Computed values

## SiSb4Se7 (P-3m1, no. 164)
r²SCAN+rVV10 results
bulk modulus: 38 GPa